Computed values

Within HSE06, defect complex of an oxygen vacancy and an added sulfur atom near the a-Al2O3/a-InGaZnO4 heterointerface (5.1 Å into the a-Al2O3 from interface 1) (remark: one site in one model) is found to have a total spin moment in charge state 0 of 0.00 Bohr magnetons, a shortest bond length of the S atom, to Al, charge state 0 of 2.161 Å and an atomic charge of S in the intrinsic atomic orbital basis, charge state 0 of -0.40 e. oxygen-vacancy–nitrogen complex near the amorphous SiO2/amorphous InGaZnO4 interface (model no. 2) (3.2 Å into the a-InGaZnO4 from interface 1) was studied in HSE06 (remark: one site in one model), where its total spin moment in charge state 0 equals 1 Bohr magnetons, its shortest bond length of the N atom, to Ga, charge state 0 equals 1.911 Å, its atomic charge of N in the intrinsic atomic orbital basis, charge state 0 equals -0.82 e and its Hirshfeld spin population of the most spin-polarized atom, N, charge state 0 equals 0.76 Bohr magnetons. interstitial H near the Si(001)/Si4O5N2 interface (0.4 Å into the Si from interface 2, bonded to 1 Si at charge +1, bonded to 1 Si at charge -1) was studied in HSE06 (remark: one site in one model), where its total spin moment in charge state 0 equals 1 Bohr magnetons, its shortest bond length of the H atom, to Si, charge state 0 equals 1.49 Å, its atomic charge of H in the intrinsic atomic orbital basis, charge state 0 equals -0.16 e and its Hirshfeld spin population of the most spin-polarized atom, Si, charge state 0 equals 0.47 Bohr magnetons. a vacancy of Se in free-standing monolayer MoSSe (Janus 2H) was studied in HSE06 (remark: such sites, shapes and spins missed their lab check), where its N_↑ − N_↓ (q = +1) equals 1 Bohr magnetons, its N_↑ − N_↓ (q = 0) equals 0.0 Bohr magnetons and its N_↑ − N_↓ (q = -1) equals 1 Bohr magnetons.